According to DFT-LDA, the Cd_Zn defect in GaZnSr (space group P6_3/mmc, #194) (on 1 of 8 sublattice sites) has a density of states within about 0.4 eV of the Fermi level of 0.620 states/eV per atom. At the DFT (PBEsol) level, the neutral P_S defect in Zr4P3S (space group R-3m, #166) (cell size N_atoms = 32) shows a density of states within about 0.4 eV of the Fermi level of 0.447 states/eV per atom. According to optPBE-vdW, ordered AgCl0.5I0.25Br0.25 (space group I-4, #82) has a mean electron mass of 0.24 m_e. According to DFT (PBEsol), the (001) rutile VO2 surface (space group P4_2/mnm, #136) (7.0-Å-thick slab) has a net moment of 0.20 μB/atom. According to r2SCAN+SOC, the Re_Ti defect in Co7Ti4Ge6 (space group Im-3m, #229) (on 1 of 8 sublattice sites) has a density of states within about 0.4 eV of the Fermi level of 0.754 states/eV per atom. According to hybrid DFT (HSE06), P substituting for S (next to 6 Y) in SrY2S3 (space group P-3m1) (1 in 12) has a density of states within about 0.4 eV of the Fermi level of 0.232 states/eV per atom. According to optB86b-vdW, AlGa2In3GeSb5 (space group C2, #5) (close dopant pair) (remark: doubtful: it includes the strain energy of another functional's geometry) has an interaction energy of the pair (negative for attraction) of 0.068 eV. At the HSE03 level, Y3Li5 (space group Amm2, #38) (remark: doubtful) shows a volume of 25.5 Å³/atom. According to DFT (r2SCAN), the (010) surface of RhAsTe (space group P21/c) (9.3 Å film) has a density of states within about 0.2 eV of the Fermi level of 0.329 states/eV per atom. According to DFT (r2SCAN), the neutral v_B defect in hP16-WB3 (space group P6_3/mmc, #194) (B-rich limit, 48-atom supercell) has a defect formation energy of 2.35 eV. According to SevenNet-0 (machine-learned potential), the neutral Ni_Ga defect in GaNi2Ca (space group P6_3/mmc, #194) (32-atom simulation cell, with respect to the elemental phases) has a defect formation energy of 1.36 eV. At the MACE-MPA-0 (machine-learned potential) level, Li3Al2GaO6 (space group Cm) shows a bulk modulus of 85 GPa. At the PBEsol+U level, the (001) ZnNaKO2 surface (space group C2/c, #15) (8.9-Å-thick slab) (remark: doubtful: it includes the strain energy of another functional's geometry) shows a surface energy of 0.51 J/m2. At the HSE06+D3 level, Zr2N2AtI (space group C2/c, #15) shows an energy of mixing from ZrNAt and ZrNI in the Pmmn structure of -0.465 meV/atom. According to HISS+SOC, the (110) InZnAuSc surface (space group F-43m, #216) (11.7-Å-thick slab) has a work function of 4.33 eV. According to DFT (PBEsol), RhLaSi2 (space group Cmcm, #63) (remark: without LO-TO splitting) has a top optical phonon of 370 cm-1. According to DFT (PBEsol), the neutral Te_Se defect (site 2 of 2) in Ga3Cu3Se2Te4 (space group Cc, #9) (24-atom simulation cell, with respect to the elemental phases) has a defect formation energy of 0.41 eV. According to TASK, the (11-20) surface of TaAlN2 (space group P3m1) (9.3 Å film) has a calculated band gap of 0.34 eV. According to DFT (r2SCAN), the neutral v_Ge defect in Ga3Ba4Ge (space group Pmm2, #25) (cell size N_atoms = 32) has a density of states within about 0.4 eV of the Fermi level of 0.847 states/eV per atom. At the DFT (r2SCAN) level, the neutral v_As defect in Ni7HfAs2 (space group I4/mmm, #139) (cell size N_atoms = 50) shows a mean outward shift of the defect site's first shell of neighbours of -0.109 Å and a largest shift of a host atom of 0.120 Å. According to r2SCAN+SOC, the Ga_Al defect in Heusler AlRu2Nb (on 1 of 8 sublattice sites) has a substitution energy of 0.64 eV. According to hybrid DFT (HSE06), the Zn_Cu defect in CuHf4P (space group P4/mcc, #124) (on 1 of 4 sublattice sites) has a density of states within about 0.4 eV of the Fermi level of 0.633 states/eV per atom. According to DFT (r2SCAN), the Bi_Te defect (site 1 of 2) in InScTe2 (space group R3m, #160) (on 1 of 14 sublattice sites) has a lattice constant a of 4.205 Å, a lattice constant c of 24.33 Å, a mean distance from the doped site to its 3 nearest neighbours of 3.032 Å and a change in volume per atom of -0.287 %. At the optB86b-vdW level, Hf3Te (space group I-4, #82) shows a calculated band gap of 0.00 eV. At the DFT (PBEsol) level, the (110) Mo5W4 surface (space group I4/mmm, #139) (13.3-Å-thick slab) shows a density of states within about 0.2 eV of the Fermi level of 0.682 states/eV per atom. According to hybrid DFT (HSE06), Ni substituting for Co in Ru6CoAg (space group P4/mmm) (1 in 4) has a density of states within about 0.4 eV of the Fermi level of 0.871 states/eV per atom. At the DFT (PBEsol) level, Co6Ru (space group R-3, #148) shows an energy of formation of 0.11 eV/atom. At the GAM level, the (100) ordered AgGaS0.5Se1.5 surface (space group C2, #5) (10.9-Å-thick slab) shows an ionization energy of 5.97 eV. According to DFT (r2SCAN), Ba6As4BiSb (space group P31m, #157) has a volume of 39.2 Å³/atom. According to PET-OMAD-S (machine-learned potential), MgCaSrP2 (space group Cmc2_1, #36) has a shear modulus (Hill average) of 30.58 GPa, a Young's modulus (Hill average) of 74.74 GPa, a Poisson's ratio (Hill average) of 0.222, a longitudinal speed of sound in a polycrystal of 5.399 km/s, a transverse speed of sound in a polycrystal of 3.227 km/s and an elastic Debye temperature of 367.6 K. According to r2SCAN+D3(BJ), In substituting for Zn in Sr2Zn2Sb2O (space group P63/mmc) (1 in 12) (remark: doubtful: it includes the strain energy of another functional's geometry) has a substitution energy of 1.29 eV. According to DFT (r2SCAN), the Cd_Mg defect (next to 4 In and 8 Mg) in ordered Mg3In0.5Al0.5 (space group P4/mmm, #123) (on 1 of 24 sublattice sites) has a lattice constant a of 4.439 Å, a lattice constant c of 8.706 Å, a mean distance from the doped site to its 12 nearest neighbours of 3.142 Å and a change in volume per atom of -0.112 %.